DFT results

Q: What does r²SCAN give for Pd3PtAu2 [P4/mmm, No. 123]?
A: The mean Bader effective charge QB of Pd is 0.10 e, the mean Bader effective charge QB of Pt is -0.12 e and the mean Bader effective charge QB of Au is -0.09 e.

Q: What does r²SCAN+rVV10 give for C10H8BrS8 [C2/c, No. 15]?
A: The density of electronic states at εF is 0.065 per eV per atom.

Task: estimate the HSE06 result for TlEu2S3 [P-3m1].
Answer: calculated electronic band gap 0.0 eV

Task: estimate the r²SCAN result for Ti2NbMo3 [Cmmm].
Answer: average Bader volume of Ti 10.5 Å^3, average Bader volume of Nb 15.2 Å^3 and average Bader volume of Mo 20.0 Å^3

Q: What does r²SCAN give for SmRe2 [P63/mmc]?
A: The K0 is 203 GPa.

Task: estimate the r²SCAN result for Nb2Co2Pd [P4/mbm, No. 127].
Answer: interband imaginary permittivity ε″ at 0.5 eV 59, interband imaginary permittivity ε″ at 0.75 eV 55, interband imaginary permittivity ε″ at 1 eV 43, interband imaginary permittivity ε″ at 1.25 eV 35, interband imaginary permittivity ε″ at 1.5 eV 30 and interband imaginary permittivity ε″ at 2 eV 28

Q: What does r²SCAN give for HfZr2Co [Cmcm, No. 63]?
A: The ρλ along the worst axis is 52.9 ×10⁻¹⁶ Ω m².

Task: estimate the r²SCAN shifted to the HSE06 gap result for Ag2PdF6 [P42/mnm].
Answer: ordinary-ray index of refraction at a wavelength of 589 nm 4.05 and refractive index n in the crystallographic c direction at λ = 589 nm 3.09

Task: estimate the r²SCAN result for Mn2Pd3Pt3 [Pmmm].
Answer: formation energy -0.4 eV per atom

Q: What does r²SCAN give for Ti2AuIn [P4/mmm, No. 123]?
A: The average imaginary part of the interband relative permittivity (800–2500 nm) is 25.

Task: estimate the r²SCAN result for Ba2Ir2Si2B [C2/m, No. 12] (remark: metallic, and in good metals electrons carry most of the heat).
Answer: Pugh's ratio B/G 1.86, speed of longitudinal sound waves 3.89 km s⁻¹, shear wave velocity 2.18 km s⁻¹, average speed of sound 2.42 km s⁻¹, T_Debye 254 K and minimum lattice thermal conductivity 0.57 W m⁻¹ K⁻¹

Q: What does r²SCAN give for YFe2As2 [I4/mmm, No. 139]?
A: The EFG tensor eigenvalue Vzz for Y is -3.44 ×10²¹ V/m², the η of the EFG at Y is 0.63, the EFG tensor eigenvalue Vzz for Fe is 4.48 ×10²¹ V/m², the η of the EFG at Fe is 0.40, the EFG tensor eigenvalue Vzz for As is 6.14 ×10²¹ V/m² and the η of the EFG at As is 0.18.